Simulation summary

compound & symmetry & functional & result \\
\hline
PNb2VO10 & Pm & SevenNet-0 (machine-learned potential) & lowest optical phonon frequency at Γ (imaginary shown as negative) -296.7 cm-1 \\
orthorhombic CoPtPdNi & Pmmm & DFT-PBEsol & density 13.63 g/cm³; mean distance to the closest neighbouring atom 2.599 Å; lattice constant a 3.591 Å; cell length b 3.757 Å; unit-cell parameter c 3.785 Å; average Co-site bond length (12 nearest neighbors) 2.625 Å \\